DFT results

dissociative electron capture by gaseous InCl₂(NC₄H₈) to give InCl(NC₄H₈)⁻ and atomic chlorine, ligand: pyrrolidino
functional: PBE0-D3(BJ)//ωB97X-D3(BJ)
remark: not checked against measurements
thermodynamic energy threshold E_thr at 0 K: 1.19 eV

first intermediate along the pathway for aqueous Ge–O cleavage by HCl in GeO₂ modeled as the GeF₃-OGe(OH)₃ cluster, 3 further explicit waters, etchant at 1 mol/L, its parts already together, associative path; at this point: adduct
functional: ωB97M-V/SMD//B3LYP-D4
Ge–O(leaving group) Wiberg bond index: 0.73
IAO charge on the central Ge atom: 1.91 e
net atomic charge of the leaving O from IAO population analysis: -0.93 e

pristine W(110), reaction Hthd → C11H19O2* + H* (in which further bonds part too; Hthd = 2,2,6,6-tetramethyl-3,5-heptanedione (enol)), 1.48 nm² cell, gas at 10 Pa
functional: transition-state theory on r²SCAN+rVV10
remark: this method missed its lab check on sticking probabilities
activation energy of the reaction from the adsorbed state, from the local Arrhenius slope at 250 °C: 0.49 eV
log10 of the frequency factor for reaction of the adsorbed molecule in s⁻¹ at 250 °C: 12.9
log10 of the first-order rate constant for reaction of the adsorbed species, in s⁻¹, at 250 °C: 8.1
log10 of the reactive sticking probability at 250 °C: 0.0

bare Ir(111), surface Ir atom (bonded to 9 Ir, and to S of the adsorbate; 0.3 Å above the adsorbate-free surface's top heavy atom) beside reacted SF6 (split into F3S (on Ir) and 3 × F (on Ir)), coverage 0.98 per nm²
functional: PBEsol ΔSCF on r²SCAN+rVV10 geometries
remark: its lab check passed, but had no case like this; other products may be lower
Ir 4f7/2 core-electron binding energy (CEBE) from EF on a scale anchored to one measured line: 61.05 eV
Ir 4f7/2 chemical shift referenced to the substrate's own Ir 4f7/2 line: 0.24 eV

GaN(101̄0) with each surface Ga terminated by one F and each surface N by one H, etch step *NH + HBr(g) → Br (on 1 Ga) + *NH-H (HBr splitting its H-Br bond), 0.99 nm² cell
functional: r²SCAN+rVV10
d(N–H) of the new bond in the product: 1.02 angstrom

a-In–Ga–Zn–O with cation ratio In:Ga:Zn = 5:1:3, O atom (bonded to 2 In and 1 Ga; 2.85 Å from the defect) at an O vacancy holding two H (charge +2; as one H on metal and a hydroxyl; the missing O was bonded to 2 In and 1 Zn; nearest metals In at 2.0 Å, In at 2.1 Å, Zn at 2.3 Å, In at 3.2 Å and Zn at 3.3 Å)
functional: r²SCAN
remark: not checked against measurements; a learned potential made the glass; without the cell's charged background, about 0.2 eV higher per unit of positive charge; with the core hole its sign may differ
initial-state chemical shift of the O 1s binding energy from its mean in the defect-free film: 0.37 eV
O 1s binding energy shift in the initial-state approximation, relative to the same atom without the defect: 0.13 eV

W₂N (I4₁/amd, No. 141), random substitution of nitrogen by oxygen, 6.2 per 100 lattice sites, or 19% of the N sites
functional: LDA on PBEsol geometries
DOS at EF: 0.58 states/(eV atom)

P_S in free-standing monolayer 1T-PtS₂
functional: HSE
q at EF = E_VBM + Eg/2: 0.00 e
stable charge state, max.: 1 e
lowest thermodynamically stable charge state: -1 e

C dangling bond (backed by three Si, a C adatom over a second-layer C) near the interface of SiO2 on the polar faces of 4H-SiC (model 2), 0.4 Å into the amorphous SiO2 from interface 1, the Si face, (0001), of 4H-SiC against SiO2
functional: r²SCAN
remark: one site in one model; the same calculation in HSE06 missed its lab check
Et − Ev (+1/0), 4H-SiC: 2.05 eV

regular Si-O bond near the interface of monoclinic HfO2(001) on amorphous SiO2, 0.6 Å into the amorphous SiO2 from interface 1, total charge 0, reaction: Si-O + H2O → Si-OH + H-O
functional: r²SCAN+rVV10
remark: one path at one site in one model; the bonds that change differ from those named; not checked against measurements
EIS − E(site⁰) − E(H₂O, gas): -0.58 eV
transition-state energy relative to the isolated neutral site and gas-phase H₂O: 0.82 eV
final-state energy relative to the isolated neutral site and gas-phase H₂O: -0.55 eV

H₂ adsorbed on an amorphous Al₂O₃ surface carrying 7.2 F per nm², coverage 0.90 per nm², intact
functional: r²SCAN+rVV10
remark: not checked against measurements; one small patch, and a learned potential made the glass; the surface is metastable, as it has a lower form
energy of adsorption, negative when adsorption is favorable: -0.19 eV

CuAu-ordered GaAlAs₂ (P4̄m2, No. 115), chromium atom occupying a gallium lattice site (CrGa), an ordered alloy
functional: DD-RSH-CAM
remark: this charge state isn't settled
dNN(Cr–As) at q = +1: 2.47 angstrom
displacement of Cr from the lattice site in charge state +1: 0.08 angstrom
dNN(Cr–As) at q = 0: 2.49 angstrom
displacement of Cr from the lattice site in charge state 0: 0.04 angstrom
dNN(Cr–As) at q = -1: 2.51 angstrom
displacement of Cr from the lattice site in charge state -1: 0.02 angstrom

MoO(NH)* → Mo(OH)N* on the Mo/N-terminated β-Mo₂N(001) surface
functional: harmonic transition-state theory on optB88-vdW//rev-vdW-DF2
remark: the same calculation in rev-vdW-DF2 missed its lab check on barriers
log10 of the rate constant of the forward reaction in s⁻¹ at 200 °C: -15.6
log10 of the rate constant of the forward reaction in s⁻¹ at 300 °C: -10.6
log10 of the rate constant of the forward reaction in s⁻¹ at 400 °C: -7.0
log10(k_−1/s⁻¹), reverse step, T = 300 °C: -4.0

hydroxylated α-cristobalite SiO₂(101) (single silanols, 4.9 OH/nm²), band of the O-H stretch of hydrogen-bonded OH bonded to Si (one mode per cell) at the reacting site after the step O-HfCl3* + H2O → O-HfCl2(OH)* + HCl (earlier: HfCl4 binds at O-H and loses Cl as HCl), 1.6 nm² cell
functional: rev-vdW-DF2
remark: such values missed their lab check in r2SCAN+rVV10; the product may have lower forms
harmonic vibrational frequency: 3277 1/cm

the gas-phase dissociative ionization e⁻ + Si(OMe) → Si⁺ + OCH3 + 2 e⁻
functional: r²SCAN-D4//ωB97X-D3(BJ)
remark: not checked against measurements
thermodynamic energy threshold E_thr at 0 K: 12.66 eV

gaseous CuBr, name: copper monobromide
functional: ωB97M-V//ωB97X-D3(BJ)
remark: not checked against measurements; includes a large, rough spin-orbit shift
IE_ad: 9.48 eV